Calculated properties

| compound | symmetry | method | result |
|---|---|---|---|
| In2 Mg1 Pt3 | P2/m | DFT (r2SCAN) | real part of the dielectric function at 633 nm -8.6; absorptive part ε_2 of the complex permittivity for 633 nm light 12 |
| Al5 Cu1 La1 Rh1 | Imm2 | DFT (r2SCAN) | L* value 81; colour parameter a* -2; CIELAB b* 2; CIE 1976 a,b chroma 3 |
| BaAg3S3 | P63/m | r2SCAN+rVV10 | formation enthalpy -0.68 eV per atom |
| S3 Si1 Sr1 | P21/c | r2SCAN+rVV10 | valence-band separation E_v1 − E_v2 0.00 eV |